First-principles data

* Zr12In2BiPb in Fm-3, cubic: PET-MAD-S 1.6 (machine-learned potential) bulk modulus B_0 92 GPa
* NbMo in C2/m, monoclinic: PBEsol bulk modulus B_0 230 GPa
* LaRuSi2 in Cmcm, orthorhombic: HSE12s bulk modulus B_0 122 GPa
* LuSc2ZnN in P4/mmm, tetragonal: PBEsol+U+D3(BJ) bulk modulus B_0 115 GPa